Simulation summary

Compound	Symmetry	Theory	Remark	E_form [eV per atom]
C2GeSi5	Pmm2	DFT-r2SCAN	-	0.18
Al5 Ir1 Rh4	No. 83	DFT (LDA)	doubtful: it includes the strain energy of another functional's geometry	-1.05
CoSbS	Pca21	r2SCAN+rVV10	-	-0.43
antiperovskite Co3InN	-	DFT-r2SCAN	doubtful	-0.02